Computed values

compound; system; method; remark; mean electrostatic potential at the atomic positions in layer 2 referenced to that in layer 1 (bottom layer counted first) [mV]; mean electrostatic potential at the atomic positions in layer 3 referenced to that in layer 2 (bottom layer counted first) [mV]; mean electrostatic potential at the atomic positions in layer 4 referenced to that in layer 3 (bottom layer counted first) [mV]; mean electrostatic potential at the atomic positions in layer 5 referenced to that in layer 4 (bottom layer counted first) [mV]
5-layer stack of BN in Ab Ba Cb Ba Ab stacking; stacking listed bottom to top, anions in uppercase; rev-vdW-DF2 with spin-orbit coupling; not checked against measurements; 24.2; -132.9; 132.9; -24.2
a 5-layer stack of WS2 in AbA BcB CbC AcA CaC stacking; sites lettered from the bottom, anions in capitals; rev-vdW-DF2 with spin-orbit coupling; not checked against measurements; -51.9; 0.0; 60.1; -8.3